## a-Si₃N₄ with 4.3 NH₂/nm² and 4.3 NH/nm², RuO4 adsorbed on a full inhibitor layer of HCOOH (bound by HCOOH + NH2* → CHO2* + NH3; 4.3 per nm²), less one molecule per cell,, 1.16 nm² of surface per supercell
r2SCAN+rVV10 results
remark: one patch of a glass that a learned potential made; the slab has a lower form
minimum interatomic distance between O of the adsorbed molecule and Si of the substrate surface: 2.87 Å
precursor Ru height above the top non-hydrogen atom of the undisturbed layer: 0.1 Å
net Bader charge of the adsorbed molecule: -0.15 e

## clean (001) surface of C54-type TiSi₂, butanal adsorbed, 1.57 nm² of surface per supercell
r2SCAN+rVV10 results
remark: the adsorbed molecule has a nearly broken bond; the slab has a lower form
minimum interatomic distance between O of the adsorbed molecule and Si of the substrate surface: 1.80 Å
minimum interatomic distance between C of the adsorbed molecule and Si of the substrate surface: 1.97 Å
minimum interatomic distance between O of the adsorbed molecule and Ti of the substrate surface: 2.22 Å
maximum C-O bond elongation upon adsorption: 21 %
net Bader charge of the adsorbed molecule: -1.54 e